Calculated properties

Crystal	System	Theory	Mean Born effective charge of Zr [e]	Mean Born effective charge of O [e]
P21/c ZrO₂	lattice-matched to the polar phase's (011) plane under 0% biaxial strain, in its own preferred orientation by energy	r2SCAN+rVV10	5.34	-2.67